Calculated properties

We ran ωB97X-D3(BJ) on gaseous BaMe2 (name: dimethylbarium) and found that its barium–carbon distance (centre to ligand) is 2.632 Å and its C-Ba-C bond angle is 112 °.